Relaxed structures from a DFT study of the bcc Mo(001) / 6.7 F atoms per nm² / bcc Mo(001) junction

They can include metastable forms and reference structures, such as a clean host or a free molecule. Learned potentials proposed many of the starting structures, and made any amorphous part.

The stack (F4Mo81), relaxed in r2SCAN under constraints:
85
Lattice="7.0454 0 0 2.8182 8.4545 0 0 0 34" pbc="T T F"
Mo 4.932 0.705 6.5
Mo 0.705 2.114 6.5
Mo 3.523 3.523 6.5
Mo 6.341 4.932 6.5
Mo 2.114 6.341 6.5
Mo 4.932 7.75 6.5
Mo 0 0 8.075
Mo 2.818 1.409 8.075
Mo 5.636 2.818 8.075
Mo 1.409 4.227 8.075
Mo 4.227 5.636 8.075
Mo 7.045 7.045 8.075
Mo 4.932 0.705 9.651
Mo 0.705 2.114 9.651
Mo 3.523 3.523 9.651
Mo 6.341 4.932 9.651
Mo 2.114 6.341 9.651
Mo 4.932 7.75 9.651
Mo 2.818 1.416 11.229
Mo 5.637 2.817 11.229
Mo 8.451 4.229 11.228
Mo 4.222 5.632 11.236
Mo 7.042 7.046 11.227
Mo 2.821 8.452 11.232
Mo 4.929 0.706 12.788
Mo 7.737 2.118 12.802
Mo 3.518 3.525 12.81
Mo 6.341 4.927 12.806
Mo 2.127 6.34 12.793
Mo 4.937 7.757 12.761
Mo 7.041 0.022 14.358
Mo 2.845 1.407 14.356
Mo 5.633 2.815 14.4
Mo 1.412 4.228 14.384
Mo 4.203 5.659 14.4
Mo 7.037 7.02 14.351
Mo 4.998 7.762 15.777
Mo 4.958 0.737 15.946
Mo 7.756 2.155 15.931
Mo 9.079 6.318 15.902
Mo 3.519 3.492 15.97
Mo 6.343 4.929 15.971
F 1.453 1.094 17.539
Mo 5.637 2.769 17.539
Mo 8.441 4.269 17.537
Mo 4.317 5.412 17.537
F 3.752 7.395 17.539
F 8.484 7.73 17.533
F 6.212 8.286 17.526
Mo 3.526 3.503 19.116
Mo 6.344 4.929 19.116
Mo 4.969 0.738 19.164
Mo 0.721 2.161 19.157
Mo 9.087 6.32 19.191
Mo 4.991 7.77 19.312
Mo 7.049 0.02 20.711
Mo 2.853 1.404 20.708
Mo 5.64 2.815 20.664
Mo 1.414 4.228 20.68
Mo 4.206 5.657 20.67
Mo 7.042 7.024 20.716
Mo 4.933 0.709 22.303
Mo 7.742 2.119 22.287
Mo 3.522 3.525 22.278
Mo 6.348 4.933 22.281
Mo 2.134 6.34 22.298
Mo 4.937 7.753 22.329
Mo 0.004 0.001 23.842
Mo 2.822 1.41 23.842
Mo 5.64 2.819 23.842
Mo 1.413 4.228 23.842
Mo 4.231 5.637 23.842
Mo 7.049 7.047 23.842
Mo 4.936 0.706 25.418
Mo 0.708 2.115 25.418
Mo 3.526 3.524 25.418
Mo 6.345 4.933 25.418
Mo 2.117 6.342 25.418
Mo 4.936 7.751 25.418
Mo 0.004 0.001 26.993
Mo 2.822 1.41 26.993
Mo 5.64 2.819 26.993
Mo 1.413 4.228 26.993
Mo 4.231 5.637 26.993
Mo 7.049 7.047 26.993

The stack (F4Mo86), relaxed in r2SCAN under constraints:
90
Lattice="7.0454 0 0 2.8182 8.4545 0 0 0 34" pbc="T T F"
Mo 4.932 0.705 6.5
Mo 0.705 2.114 6.5
Mo 3.523 3.523 6.5
Mo 6.341 4.932 6.5
Mo 2.114 6.341 6.5
Mo 4.932 7.75 6.5
Mo 0 0 8.075
Mo 2.818 1.409 8.075
Mo 5.636 2.818 8.075
Mo 1.409 4.227 8.075
Mo 4.227 5.636 8.075
Mo 7.045 7.045 8.075
Mo 4.932 0.705 9.651
Mo 0.705 2.114 9.651
Mo 3.523 3.523 9.651
Mo 6.341 4.932 9.651
Mo 2.114 6.341 9.651
Mo 4.932 7.75 9.651
Mo 7.041 0.003 11.219
Mo 2.815 1.415 11.204
Mo 5.639 2.816 11.213
Mo 8.453 4.231 11.217
Mo 4.22 5.636 11.203
Mo 7.049 7.05 11.203
Mo 4.932 0.694 12.808
Mo 7.75 2.119 12.784
Mo 3.527 3.52 12.809
Mo 6.321 4.94 12.754
Mo 9.151 6.322 12.808
Mo 4.921 7.763 12.795
Mo 2.814 1.396 14.338
Mo 5.604 2.838 14.328
Mo 8.438 4.253 14.323
Mo 7.032 7.033 14.317
Mo 4.199 5.647 14.373
Mo 2.827 8.439 14.369
Mo 4.969 0.693 15.892
Mo 0.787 2.001 15.904
Mo 3.487 3.531 15.896
F 5.65 6.295 15.868
Mo 2.131 6.385 15.907
F 6.914 3.937 15.968
Mo 2.773 1.518 17.435
Mo 5.645 2.825 17.441
Mo 4.242 5.585 17.431
F 6.515 8.036 17.367
Mo 2.889 8.439 17.435
F 7.768 5.677 17.463
Mo 2.173 6.32 18.944
Mo 4.998 0.672 18.992
Mo 0.743 2.125 18.989
Mo 3.547 3.537 18.956
Mo 6.387 4.939 19.005
Mo 4.972 7.714 18.992
Mo 5.672 2.823 20.536
Mo 4.272 5.647 20.538
Mo 2.846 8.448 20.533
Mo 2.852 1.396 20.562
Mo 1.457 4.207 20.554
Mo 7.098 7.03 20.594
Mo 4.963 0.701 22.11
Mo 0.743 2.102 22.121
Mo 3.562 3.514 22.107
Mo 6.374 4.922 22.119
Mo 2.153 6.332 22.117
Mo 4.966 7.741 22.108
Mo 2.853 1.407 23.699
Mo 5.671 2.811 23.684
Mo 1.442 4.224 23.692
Mo 4.261 5.627 23.688
Mo 7.077 7.043 23.691
Mo 2.852 8.447 23.683
Mo 4.968 0.697 25.262
Mo 0.741 2.107 25.262
Mo 3.559 3.516 25.262
Mo 6.377 4.925 25.262
Mo 2.15 6.334 25.262
Mo 4.968 7.743 25.262
Mo 2.854 1.402 26.837
Mo 5.672 2.811 26.837
Mo 1.445 4.22 26.837
Mo 4.263 5.629 26.837
Mo 7.081 7.038 26.837
Mo 2.854 8.447 26.837
Mo 4.968 0.697 28.413
Mo 0.741 2.107 28.413
Mo 3.559 3.516 28.413
Mo 6.377 4.925 28.413
Mo 2.15 6.334 28.413
Mo 4.968 7.743 28.413

The stack (F4Mo84), relaxed in r2SCAN under constraints:
88
Lattice="7.0454 0 0 2.8182 8.4545 0 0 0 34" pbc="T T F"
Mo 4.932 0.705 6.5
Mo 0.705 2.114 6.5
Mo 3.523 3.523 6.5
Mo 6.341 4.932 6.5
Mo 2.114 6.341 6.5
Mo 4.932 7.75 6.5
Mo 0 0 8.075
Mo 2.818 1.409 8.075
Mo 5.636 2.818 8.075
Mo 1.409 4.227 8.075
Mo 4.227 5.636 8.075
Mo 7.045 7.045 8.075
Mo 4.932 0.705 9.651
Mo 0.705 2.114 9.651
Mo 3.523 3.523 9.651
Mo 6.341 4.932 9.651
Mo 2.114 6.341 9.651
Mo 4.932 7.75 9.651
Mo 2.811 1.411 11.176
Mo 5.627 2.816 11.21
Mo 8.449 4.227 11.185
Mo 4.23 5.638 11.207
Mo 7.057 7.043 11.185
Mo 2.818 8.451 11.221
Mo 4.917 0.693 12.785
Mo 0.71 2.117 12.809
Mo 3.501 3.517 12.808
Mo 6.356 4.937 12.816
Mo 9.154 6.337 12.828
Mo 4.952 7.76 12.802
Mo 2.804 1.49 14.202
Mo 8.43 4.223 14.195
Mo 7.097 6.986 14.223
Mo 0.007 0.001 14.37
Mo 5.608 2.791 14.359
Mo 4.249 5.662 14.362
F 3.589 0.056 15.682
Mo 7.401 1.971 16.055
Mo 6.066 4.719 16.102
Mo 2.567 6.535 16.182
F 2.547 2.089 16.297
F 1.673 4.417 16.325
F 7.401 6.493 16.347
Mo 3.989 3.787 16.553
Mo 4.644 7.626 16.619
Mo 5.387 0.922 16.657
Mo 0.146 0.071 18.297
Mo 5.816 2.911 18.286
Mo 4.375 5.715 18.294
Mo 2.955 1.494 18.368
Mo 7.192 7.129 18.405
Mo 1.568 4.307 18.453
Mo 5.061 0.782 19.832
Mo 0.884 2.212 19.839
Mo 3.665 3.594 19.828
Mo 6.517 5.025 19.84
Mo 2.244 6.411 19.837
Mo 5.107 7.847 19.834
Mo 0.155 0.083 21.418
Mo 2.98 1.492 21.429
Mo 5.803 2.907 21.416
Mo 4.38 5.715 21.416
Mo 7.187 7.132 21.445
Mo 1.569 4.307 21.472
Mo 5.089 0.791 22.993
Mo 0.858 2.195 22.998
Mo 3.681 3.608 22.997
Mo 6.494 5.016 23
Mo 2.269 6.427 22.994
Mo 5.085 7.833 22.996
Mo 0.153 0.083 24.579
Mo 2.971 1.492 24.579
Mo 5.79 2.901 24.579
Mo 1.562 4.31 24.579
Mo 4.381 5.719 24.579
Mo 7.199 7.128 24.579
Mo 5.085 0.787 26.154
Mo 0.858 2.196 26.154
Mo 3.676 3.605 26.154
Mo 6.494 5.014 26.154
Mo 2.267 6.424 26.154
Mo 5.085 7.833 26.154
Mo 0.153 0.083 27.73
Mo 2.971 1.492 27.73
Mo 5.79 2.901 27.73
Mo 1.562 4.31 27.73
Mo 4.381 5.719 27.73
Mo 7.199 7.128 27.73

The stack (F4Mo82, net moment 2 μB), relaxed in r2SCAN under constraints:
86
Lattice="7.0454 0 0 2.8182 8.4545 0 0 0 34" pbc="T T F"
Mo 4.932 0.705 6.5
Mo 0.705 2.114 6.5
Mo 3.523 3.523 6.5
Mo 6.341 4.932 6.5
Mo 2.114 6.341 6.5
Mo 4.932 7.75 6.5
Mo 0 0 8.075
Mo 2.818 1.409 8.075
Mo 5.636 2.818 8.075
Mo 1.409 4.227 8.075
Mo 4.227 5.636 8.075
Mo 7.045 7.045 8.075
Mo 4.932 0.705 9.651
Mo 0.705 2.114 9.651
Mo 3.523 3.523 9.651
Mo 6.341 4.932 9.651
Mo 2.114 6.341 9.651
Mo 4.932 7.75 9.651
Mo 2.817 1.409 11.19
Mo 5.617 2.823 11.158
Mo 8.448 4.222 11.22
Mo 4.227 5.636 11.243
Mo 7.05 7.05 11.22
Mo 2.836 8.45 11.158
Mo 4.925 0.683 12.767
Mo 7.754 2.134 12.767
Mo 3.532 3.507 12.825
Mo 4.92 7.766 12.825
Mo 6.333 4.931 12.857
Mo 2.119 6.342 12.857
Mo 2.817 1.409 14.232
Mo 5.697 2.842 14.155
Mo 9.799 8.431 14.156
Mo 1.457 4.272 14.438
Mo 6.992 7 14.439
Mo 4.225 5.636 14.48
F 6.2 0.224 16.067
F 1.586 1.132 16.061
F 4.042 1.684 16.063
F 6.474 2.593 16.068
Mo 3.419 3.684 16.086
Mo 6.378 4.85 16.072
Mo 9.114 6.422 16.073
Mo 5.028 7.587 16.085
Mo 4.222 5.636 17.648
Mo 1.452 4.265 17.701
Mo 6.992 7.006 17.701
Mo 2.812 1.408 17.897
Mo 5.689 2.847 17.982
Mo 9.799 8.423 17.982
Mo 3.527 3.507 19.333
Mo 6.328 4.932 19.294
Mo 2.114 6.338 19.294
Mo 4.914 7.764 19.333
Mo 4.92 0.679 19.38
Mo 7.748 2.137 19.38
Mo 2.811 1.408 20.943
Mo 8.444 4.221 20.917
Mo 4.22 5.635 20.887
Mo 7.041 7.049 20.917
Mo 5.613 2.819 20.977
Mo 2.827 8.451 20.977
Mo 4.917 0.703 22.51
Mo 7.748 2.112 22.51
Mo 3.519 3.532 22.502
Mo 6.337 4.931 22.494
Mo 9.147 6.339 22.494
Mo 4.92 7.738 22.502
Mo 2.809 1.408 24.081
Mo 5.628 2.817 24.081
Mo 8.446 4.226 24.081
Mo 4.218 5.635 24.081
Mo 7.037 7.044 24.081
Mo 9.855 8.453 24.081
Mo 4.923 0.703 25.656
Mo 7.741 2.112 25.656
Mo 3.514 3.521 25.656
Mo 6.332 4.93 25.656
Mo 9.15 6.339 25.656
Mo 4.923 7.749 25.656
Mo 2.809 1.408 27.231
Mo 5.628 2.817 27.231
Mo 8.446 4.226 27.231
Mo 4.218 5.635 27.231
Mo 7.037 7.044 27.231
Mo 9.855 8.453 27.231

The stack (F4Mo82), relaxed in r2SCAN under constraints:
86
Lattice="7.0454 0 0 2.8182 8.4545 0 0 0 34" pbc="T T F"
Mo 4.932 0.705 6.5
Mo 0.705 2.114 6.5
Mo 3.523 3.523 6.5
Mo 6.341 4.932 6.5
Mo 2.114 6.341 6.5
Mo 4.932 7.75 6.5
Mo 0 0 8.075
Mo 2.818 1.409 8.075
Mo 5.636 2.818 8.075
Mo 1.409 4.227 8.075
Mo 4.227 5.636 8.075
Mo 7.045 7.045 8.075
Mo 4.932 0.705 9.651
Mo 0.705 2.114 9.651
Mo 3.523 3.523 9.651
Mo 6.341 4.932 9.651
Mo 2.114 6.341 9.651
Mo 4.932 7.75 9.651
Mo 2.82 1.403 11.192
Mo 5.643 2.819 11.201
Mo 8.454 4.227 11.212
Mo 4.226 5.641 11.207
Mo 7.05 7.044 11.226
Mo 9.86 8.452 11.226
Mo 4.93 0.713 12.809
Mo 7.744 2.127 12.811
Mo 3.538 3.516 12.756
Mo 6.341 4.935 12.801
Mo 2.122 6.333 12.792
Mo 4.935 7.757 12.82
Mo 2.764 1.422 14.31
Mo 5.678 2.848 14.325
Mo 1.426 4.197 14.299
Mo 7.031 0.002 14.385
Mo 4.293 5.607 14.362
Mo 7.058 7.06 14.374
Mo 6.354 4.875 15.897
Mo 9.168 6.462 15.911
Mo 4.936 0.647 15.98
Mo 7.637 2.098 15.957
F 2.963 4.576 15.951
Mo 4.942 7.74 15.982
F 3.868 2.484 16.061
F 8.072 5.24 17.453
Mo 7.005 7.078 17.532
Mo 9.817 8.439 17.531
Mo 2.773 1.263 17.601
Mo 5.587 2.85 17.615
F 1.932 3.149 17.562
Mo 4.304 5.627 17.555
Mo 4.883 0.665 19.139
Mo 7.648 2.118 19.15
Mo 4.91 7.723 19.127
Mo 3.47 3.528 19.213
Mo 6.263 4.876 19.186
Mo 2.132 6.303 19.202
Mo 2.773 1.392 20.721
Mo 5.6 2.791 20.711
Mo 4.197 5.598 20.701
Mo 7.011 7.013 20.704
Mo 9.824 8.423 20.693
Mo 8.403 4.209 20.756
Mo 4.891 0.681 22.287
Mo 7.715 2.085 22.305
Mo 3.488 3.499 22.3
Mo 6.298 4.907 22.311
Mo 9.121 6.323 22.321
Mo 4.899 7.728 22.286
Mo 2.782 1.385 23.862
Mo 5.6 2.794 23.862
Mo 8.418 4.203 23.862
Mo 4.191 5.613 23.862
Mo 7.009 7.022 23.862
Mo 9.828 8.431 23.862
Mo 4.896 0.681 25.437
Mo 7.714 2.09 25.437
Mo 3.487 3.499 25.437
Mo 6.305 4.908 25.437
Mo 9.123 6.317 25.437
Mo 4.896 7.726 25.437
Mo 2.782 1.385 27.013
Mo 5.6 2.794 27.013
Mo 8.418 4.203 27.013
Mo 4.191 5.613 27.013
Mo 7.009 7.022 27.013
Mo 9.828 8.431 27.013

The stack (F4Mo82, net moment 1.5 μB), relaxed in r2SCAN under constraints:
86
Lattice="7.0454 0 0 2.8182 8.4545 0 0 0 34" pbc="T T F"
Mo 4.932 0.705 6.5
Mo 0.705 2.114 6.5
Mo 3.523 3.523 6.5
Mo 6.341 4.932 6.5
Mo 2.114 6.341 6.5
Mo 4.932 7.75 6.5
Mo 0 0 8.075
Mo 2.818 1.409 8.075
Mo 5.636 2.818 8.075
Mo 1.409 4.227 8.075
Mo 4.227 5.636 8.075
Mo 7.045 7.045 8.075
Mo 4.932 0.705 9.651
Mo 0.705 2.114 9.651
Mo 3.523 3.523 9.651
Mo 6.341 4.932 9.651
Mo 2.114 6.341 9.651
Mo 4.932 7.75 9.651
Mo 0.001 0 11.224
Mo 2.824 1.417 11.227
Mo 5.642 2.822 11.234
Mo 1.409 4.229 11.228
Mo 4.22 5.63 11.225
Mo 7.043 7.043 11.222
Mo 4.922 0.706 12.765
Mo 7.75 2.118 12.808
Mo 3.524 3.526 12.83
Mo 6.34 4.934 12.814
Mo 2.123 6.334 12.785
Mo 4.933 7.751 12.772
Mo 0.006 0.01 14.328
Mo 7.042 7.022 14.346
Mo 2.846 1.4 14.386
Mo 5.632 2.815 14.41
Mo 1.411 4.228 14.404
Mo 4.202 5.657 14.39
Mo 4.961 0.725 15.802
Mo 4.94 7.749 15.791
Mo 9.05 6.324 15.904
Mo 0.784 2.105 15.953
Mo 3.526 3.543 16.021
Mo 6.322 4.92 16.014
F 6.76 1.096 17.616
Mo 2.862 1.547 17.579
Mo 5.621 2.876 17.586
Mo 8.414 4.245 17.595
Mo 4.236 5.525 17.582
F 8.4 7.543 17.585
F 3.768 7.562 17.61
F 6.108 7.948 17.611
Mo 3.531 3.537 19.18
Mo 6.324 4.916 19.187
Mo 0.789 2.111 19.259
Mo 9.059 6.319 19.296
Mo 4.978 0.717 19.396
Mo 4.944 7.753 19.423
Mo 2.85 1.405 20.794
Mo 5.637 2.819 20.769
Mo 1.415 4.239 20.773
Mo 4.203 5.664 20.784
Mo 7.048 7.032 20.834
Mo 7.048 0.015 20.857
Mo 4.927 0.714 22.439
Mo 0.707 2.121 22.398
Mo 3.529 3.53 22.371
Mo 6.346 4.939 22.387
Mo 2.13 6.337 22.417
Mo 4.94 7.755 22.434
Mo 0.006 0.007 23.957
Mo 2.824 1.416 23.957
Mo 5.642 2.825 23.957
Mo 1.415 4.234 23.957
Mo 4.233 5.643 23.957
Mo 7.051 7.052 23.957
Mo 4.938 0.711 25.532
Mo 0.71 2.12 25.532
Mo 3.528 3.529 25.532
Mo 6.347 4.938 25.532
Mo 2.119 6.347 25.532
Mo 4.938 7.756 25.532
Mo 0.006 0.007 27.108
Mo 2.824 1.416 27.108
Mo 5.642 2.825 27.108
Mo 1.415 4.234 27.108
Mo 4.233 5.643 27.108
Mo 7.051 7.052 27.108

One of the parted halves (F2Mo35), relaxed in r2SCAN with the first 18 atoms held:
37
Lattice="7.0454 0 0 2.8182 8.4545 0 0 0 34" pbc="T T F"
Mo 4.932 0.705 6.5
Mo 0.705 2.114 6.5
Mo 3.523 3.523 6.5
Mo 6.341 4.932 6.5
Mo 2.114 6.341 6.5
Mo 4.932 7.75 6.5
Mo 0 0 8.075
Mo 2.818 1.409 8.075
Mo 5.636 2.818 8.075
Mo 1.409 4.227 8.075
Mo 4.227 5.636 8.075
Mo 7.045 7.045 8.075
Mo 4.932 0.705 9.651
Mo 0.705 2.114 9.651
Mo 3.523 3.523 9.651
Mo 6.341 4.932 9.651
Mo 2.114 6.341 9.651
Mo 4.932 7.75 9.651
Mo 2.834 1.403 11.167
Mo 5.637 2.81 11.203
Mo 8.451 4.231 11.17
Mo 4.214 5.645 11.182
Mo 7.05 7.057 11.206
Mo 2.827 8.448 11.185
Mo 4.952 0.727 12.836
Mo 0.73 2.095 12.792
Mo 3.53 3.51 12.835
Mo 6.33 4.925 12.773
Mo 2.117 6.337 12.826
Mo 4.924 7.762 12.814
Mo 2.85 1.409 14.146
Mo 4.151 5.614 14.149
Mo 8.384 4.203 14.221
Mo 5.695 2.927 14.254
Mo 2.824 8.441 14.287
F 7.062 3.622 15.742
F 6.907 0.136 16.165

One of the parted halves (F2Mo47), relaxed in r2SCAN with the first 18 atoms held:
49
Lattice="7.0454 0 0 2.8182 8.4545 0 0 0 34" pbc="T T F"
Mo 2.809 1.408 24.081
Mo 5.628 2.817 24.081
Mo 8.446 4.226 24.081
Mo 4.218 5.635 24.081
Mo 7.037 7.044 24.081
Mo 9.855 8.453 24.081
Mo 4.923 0.703 25.656
Mo 7.741 2.112 25.656
Mo 3.514 3.521 25.656
Mo 6.332 4.93 25.656
Mo 9.15 6.339 25.656
Mo 4.923 7.749 25.656
Mo 2.809 1.408 27.231
Mo 5.628 2.817 27.231
Mo 8.446 4.226 27.231
Mo 4.218 5.635 27.231
Mo 7.037 7.044 27.231
Mo 9.855 8.453 27.231
F 4.14 2.065 14.801
F 3.535 7.107 14.827
Mo 4.808 0.73 16.331
Mo 3.58 3.417 16.336
Mo 2.169 6.403 16.338
Mo 6.393 4.92 16.442
Mo 4.84 7.711 16.361
Mo 1.425 4.244 17.732
Mo 7.032 7.033 17.722
Mo 2.81 1.392 17.79
Mo 5.623 2.837 17.78
Mo 4.237 5.621 17.765
Mo 9.831 8.453 17.801
Mo 4.912 0.703 19.385
Mo 7.739 2.121 19.374
Mo 3.511 3.519 19.393
Mo 6.348 4.927 19.426
Mo 9.148 6.337 19.376
Mo 4.919 7.748 19.415
Mo 7.044 0.006 20.932
Mo 2.811 1.41 20.923
Mo 5.625 2.813 20.922
Mo 8.444 4.218 20.924
Mo 4.22 5.632 20.921
Mo 7.038 7.048 20.919
Mo 4.922 0.701 22.525
Mo 7.741 2.111 22.519
Mo 3.517 3.52 22.525
Mo 6.335 4.931 22.539
Mo 9.151 6.339 22.518
Mo 4.922 7.748 22.534

One of the parted halves (F3Mo36), relaxed in r2SCAN with the first 18 atoms held:
39
Lattice="7.0454 0 0 2.8182 8.4545 0 0 0 34" pbc="T T F"
Mo 4.932 0.705 6.5
Mo 0.705 2.114 6.5
Mo 3.523 3.523 6.5
Mo 6.341 4.932 6.5
Mo 2.114 6.341 6.5
Mo 4.932 7.75 6.5
Mo 0 0 8.075
Mo 2.818 1.409 8.075
Mo 5.636 2.818 8.075
Mo 1.409 4.227 8.075
Mo 4.227 5.636 8.075
Mo 7.045 7.045 8.075
Mo 4.932 0.705 9.651
Mo 0.705 2.114 9.651
Mo 3.523 3.523 9.651
Mo 6.341 4.932 9.651
Mo 2.114 6.341 9.651
Mo 4.932 7.75 9.651
Mo 7.043 0.004 11.191
Mo 2.829 1.423 11.162
Mo 5.636 2.814 11.193
Mo 1.411 4.221 11.172
Mo 4.23 5.635 11.198
Mo 7.033 7.035 11.164
Mo 4.912 0.668 12.814
Mo 0.734 2.119 12.806
Mo 6.317 4.915 12.811
Mo 9.141 6.34 12.773
Mo 4.95 7.775 12.8
Mo 3.538 3.536 12.855
Mo 2.846 1.554 14.173
Mo 7.022 6.825 14.242
Mo 5.748 2.466 14.292
Mo 1.435 4.281 14.25
Mo 4.082 5.995 14.282
Mo 0.011 0.009 14.401
F 7.799 5.575 15.781
F 6.381 1.34 15.93
F 3.45 7.118 15.925

One of the parted halves (FMo46), relaxed in r2SCAN with the first 18 atoms held:
47
Lattice="7.0454 0 0 2.8182 8.4545 0 0 0 34" pbc="T T F"
Mo 2.809 1.408 24.081
Mo 5.628 2.817 24.081
Mo 8.446 4.226 24.081
Mo 4.218 5.635 24.081
Mo 7.037 7.044 24.081
Mo 9.855 8.453 24.081
Mo 4.923 0.703 25.656
Mo 7.741 2.112 25.656
Mo 3.514 3.521 25.656
Mo 6.332 4.93 25.656
Mo 9.15 6.339 25.656
Mo 4.923 7.749 25.656
Mo 2.809 1.408 27.231
Mo 5.628 2.817 27.231
Mo 8.446 4.226 27.231
Mo 4.218 5.635 27.231
Mo 7.037 7.044 27.231
Mo 9.855 8.453 27.231
F 3.387 7.178 14.837
Mo 3.512 3.453 16.447
Mo 2.159 6.4 16.377
Mo 4.801 7.721 16.398
Mo 6.389 4.936 16.462
Mo 1.417 4.229 17.747
Mo 7.019 7.036 17.723
Mo 2.812 1.395 17.774
Mo 5.59 2.872 17.805
Mo 4.217 5.617 17.779
Mo 2.821 8.401 17.869
Mo 4.911 0.713 19.339
Mo 7.739 2.11 19.357
Mo 3.519 3.512 19.414
Mo 6.34 4.925 19.412
Mo 9.146 6.34 19.396
Mo 4.918 7.751 19.405
Mo 0.007 0.008 20.946
Mo 2.808 1.406 20.915
Mo 5.614 2.802 20.941
Mo 8.433 4.207 20.924
Mo 4.219 5.633 20.929
Mo 7.048 7.057 20.92
Mo 4.924 0.701 22.513
Mo 7.742 2.111 22.516
Mo 3.519 3.521 22.533
Mo 6.333 4.931 22.533
Mo 9.149 6.337 22.525
Mo 4.921 7.746 22.532

One of the parted halves (FMo40), relaxed in r2SCAN with the first 18 atoms held:
41
Lattice="7.0454 0 0 2.8182 8.4545 0 0 0 34" pbc="T T F"
Mo 4.932 0.705 6.5
Mo 0.705 2.114 6.5
Mo 3.523 3.523 6.5
Mo 6.341 4.932 6.5
Mo 2.114 6.341 6.5
Mo 4.932 7.75 6.5
Mo 0 0 8.075
Mo 2.818 1.409 8.075
Mo 5.636 2.818 8.075
Mo 1.409 4.227 8.075
Mo 4.227 5.636 8.075
Mo 7.045 7.045 8.075
Mo 4.932 0.705 9.651
Mo 0.705 2.114 9.651
Mo 3.523 3.523 9.651
Mo 6.341 4.932 9.651
Mo 2.114 6.341 9.651
Mo 4.932 7.75 9.651
Mo 0.012 0.015 11.203
Mo 2.818 1.409 11.234
Mo 5.621 2.805 11.197
Mo 8.443 4.211 11.226
Mo 4.227 5.637 11.223
Mo 7.058 7.063 11.222
Mo 4.934 0.706 12.823
Mo 0.717 2.103 12.84
Mo 3.53 3.516 12.774
Mo 6.345 4.929 12.779
Mo 9.151 6.347 12.763
Mo 4.926 7.765 12.764
Mo 5.621 2.876 14.283
Mo 2.853 8.389 14.343
Mo 2.82 1.415 14.379
Mo 1.432 4.236 14.426
Mo 4.229 5.657 14.371
Mo 7.032 7.035 14.406
Mo 9.103 6.306 15.714
Mo 4.919 7.791 15.719
Mo 3.664 3.581 15.77
Mo 6.295 4.922 15.795
F 5.058 4.154 17.335

One of the parted halves (F3Mo42), relaxed in r2SCAN with the first 18 atoms held:
45
Lattice="7.0454 0 0 2.8182 8.4545 0 0 0 34" pbc="T T F"
Mo 2.809 1.408 24.081
Mo 5.628 2.817 24.081
Mo 8.446 4.226 24.081
Mo 4.218 5.635 24.081
Mo 7.037 7.044 24.081
Mo 9.855 8.453 24.081
Mo 4.923 0.703 25.656
Mo 7.741 2.112 25.656
Mo 3.514 3.521 25.656
Mo 6.332 4.93 25.656
Mo 9.15 6.339 25.656
Mo 4.923 7.749 25.656
Mo 2.809 1.408 27.231
Mo 5.628 2.817 27.231
Mo 8.446 4.226 27.231
Mo 4.218 5.635 27.231
Mo 7.037 7.044 27.231
Mo 9.855 8.453 27.231
F 1.31 0.717 16.311
F 7.833 5.735 16.293
F 5.002 4.173 16.37
Mo 6.954 0.181 17.831
Mo 7.282 7.084 17.847
Mo 2.675 1.18 17.874
Mo 5.73 2.808 17.853
Mo 8.258 4.412 17.887
Mo 4.265 5.418 17.897
Mo 4.903 0.742 19.318
Mo 3.466 3.515 19.324
Mo 4.953 7.706 19.321
Mo 7.743 2.123 19.35
Mo 6.323 4.928 19.378
Mo 2.149 6.364 19.354
Mo 7.039 0.008 20.922
Mo 2.809 1.397 20.948
Mo 5.613 2.812 20.936
Mo 7.05 7.057 20.933
Mo 8.452 4.23 20.951
Mo 4.216 5.629 20.965
Mo 4.919 0.707 22.5
Mo 7.747 2.113 22.499
Mo 3.511 3.521 22.49
Mo 6.329 4.937 22.502
Mo 9.157 6.343 22.5
Mo 4.921 7.751 22.486

One of the parted halves (F2Mo36), relaxed in r2SCAN with the first 18 atoms held:
38
Lattice="7.0454 0 0 2.8182 8.4545 0 0 0 34" pbc="T T F"
Mo 4.932 0.705 6.5
Mo 0.705 2.114 6.5
Mo 3.523 3.523 6.5
Mo 6.341 4.932 6.5
Mo 2.114 6.341 6.5
Mo 4.932 7.75 6.5
Mo 0 0 8.075
Mo 2.818 1.409 8.075
Mo 5.636 2.818 8.075
Mo 1.409 4.227 8.075
Mo 4.227 5.636 8.075
Mo 7.045 7.045 8.075
Mo 4.932 0.705 9.651
Mo 0.705 2.114 9.651
Mo 3.523 3.523 9.651
Mo 6.341 4.932 9.651
Mo 2.114 6.341 9.651
Mo 4.932 7.75 9.651
Mo 2.825 1.412 11.177
Mo 5.63 2.815 11.177
Mo 8.451 4.23 11.184
Mo 4.227 5.644 11.185
Mo 7.045 7.037 11.185
Mo 2.822 8.451 11.184
Mo 4.91 0.699 12.807
Mo 0.705 2.113 12.769
Mo 3.544 3.528 12.807
Mo 6.331 4.908 12.837
Mo 2.114 6.341 12.819
Mo 4.942 7.773 12.837
Mo 2.742 1.579 14.234
Mo 5.712 2.647 14.234
Mo 4.196 5.854 14.208
Mo 7.075 6.828 14.207
Mo 6.986 0.025 14.282
Mo 1.472 4.202 14.281
F 6.379 1.348 15.8
F 2.077 2.879 15.8
